Calculated properties

Within SevenNet-0 (machine-learned potential), Nb₅Pt₄Cu in P4/mmm (remark: doubtful: it relaxed to a cell whose proportions differ from the given one's by over 8%) is found to have a frequency of the lowest Γ-point optical mode (negative values denote imaginary frequencies) of 37.55 cm^-1. The (112̄0) surface of LaYS₂ in R3̄m (7.9 Å thick film) was studied in BLYP, where its vacuum work function equals 1.74 eV. Within PBEsol, CsRb₂Ag₃BiSb in R3m is found to have a volume of 33.8 Å³ per atom. The (101̄1) surface of Ca₄Ga₂Al in R3̄m (13.1 Å thick film) was studied in PBEsol+D3(BJ) (remark: doubtful: it includes the strain energy of another functional's geometry), where its surface energy γ equals 1.12 J/m². Within TM, SrPb3Sb2O in Imm2 (remark: doubtful: the cell and its end members may not have kept one structure) is found to have an energy relative to the composition-weighted average of Sr₄Sb₂O and Pb₄Sb₂O in their I4mm forms of -34.64 meV atom⁻¹. A neutral Sc interstitial in ScPt2Zn in P63/mmc (32-atom cell, from the pure elements) was studied in PET-MAD-S 1.6 (machine-learned potential), where its defect formation enthalpy ΔHf equals -0.93 eV. Within rVV10, a neutral Te vacancy (site 4 of 4) in Mo2VReTe8 in Imm2 (24-atom cell, from the pure elements) (remark: doubtful: the cell, or its vacuum, may be too small for this result) is found to have a defect formation enthalpy ΔHf of 1.60 eV. Ga_{Hg} in Cd₅HgSeTe₅ in P3m1 (1 of 4 replaced) was studied in r2SCAN+D4 (remark: doubtful: the moment doesn't fit the electron count, so bands are partly filled on this k-mesh), where its net spin magnetization integrated over the cell equals 0.551 μB and its largest single-site spin moment (m_max) equals 0.104 μB. Within PBEsol, Ta substituting for Cu in θ-Al2Cu in I4/mcm (12.5% Ta) is found to have an electronic density of states near the Fermi level (within about 0.4 eV) of 0.382 states/eV per atom. Within r2SCAN, the (100) surface of Cs₂TeCl₄Br₂ in I4/mmm (11.3 Å thick film) is found to have an E_vac − E_VBM of 6.52 eV. In3Ga2PSb4 in Imm2 was studied in PET-OMAD-S (machine-learned potential), where its Voigt–Reuss–Hill shear modulus equals 22.47 GPa, its Young's modulus (Voigt–Reuss–Hill average) equals 58.24 GPa, its Poisson's ratio (Voigt–Reuss–Hill average) equals 0.296, its empirically predicted hardness HV equals 3.393 GPa, its longitudinal wave velocity of the polycrystalline aggregate equals 3.747 km s⁻¹ and its transverse elastic wave velocity in the polycrystal equals 2.017 km s⁻¹. The (101̄0) surface of PdNiIn₃ in P3̄m1 (11.5 Å thick film) was studied in HISS, where its electronic density of states near the Fermi level (within about 0.2 eV) equals 0.337 states/eV per atom. Within PBEsol+DMFT, the (101) surface of RhCo4 in I4/mmm (10.1 Å film) is found to have a maximum long-time d-shell magnetic moment in the paramagnetic phase of 1.367 μB, a maximum instantaneous local moment of a d shell of 1.819 μB and a m*/m_band of 2.645. In₂Al₅GaSe₄S₄ in Cm was studied in HSE06+D3, where its computed E_gap equals 1.82 eV. In_{Mn} in L21 MnCo₂Si (1 of 8 replaced) was studied in PBEsol, where its substitutional energy equals 1.98 eV. Ir substituting for Mg in wurtzite MgSe in P63mc (6.25% Ir) was studied in PBEsol, where its net spin magnetization integrated over the cell equals 3 μB and its largest single-site spin moment (m_max) equals 1.486 μB. SrAs2O6 in P63/mcm was studied in r2SCAN+D3(BJ), where its formation enthalpy equals -1.98 eV per atom. Within r2SCAN, Mn₂Ge in P6₃/mmc is found to have a net spin moment of 1.98 μ_B/atom. Cd₄Au₄InSn₃ in P4̄3m was studied in r2SCAN, where its D_calc equals 10.08 g/cm³, its mean NN distance equals 2.835 Å, its unit-cell edge length a equals 6.553 Å, its mean bond length at the Sn site for 4-fold coordination equals 2.835 Å and its mean bond length at the In site for 4-fold coordination equals 2.844 Å. Ag₂Al₆AsP₃Te₄ in Fmm2 was studied in PBEsol, where its effective mass of electrons equals 0.39 m0. Within LDA, Al_{Ta} in KTaO₃ in Pm3̄m (1 of 8 replaced) (remark: doubtful: the moment doesn't fit the electron count, so bands are partly filled on this k-mesh) is found to have a net spin magnetization integrated over the cell of 1.333 μB and a largest single-site spin moment (m_max) of 0.138 μB. A (100) surface slab of Hf₄Se (thickness ~8 Å, Sn replacing the outermost Hf atoms) was studied in r2SCAN, where its vacuum work function equals 4.51 eV. Neutral V_{Sb} (site 2 of 8) in In₄Ga₃AlSb₈ in Pm (32 atoms per supercell) was studied in r2SCAN, where its mean outward relaxation of the nearest neighbours around the defect equals -0.126 Å and its maximum displacement of a host atom from its unrelaxed position equals 0.692 Å. Within SG4, the (112̄0) surface of Ba₂AuCuAs₂ in P6̄m2 (8.8 Å thick film) is found to have an EA of 2.60 eV.